Ca3LaO12Ta3 (R3m, rhombohedral) / SevenNet-0 (machine-learned potential) (remark: without LO-TO splitting) / maximum zone-center phonon frequency (no LO-TO splitting): 897 cm-1
germanium(II) selenide (GeSe), free-standing 2D crystal / DFT (PBE) (remark: without LO-TO splitting) / maximum zone-center phonon frequency (no LO-TO splitting): 237 cm-1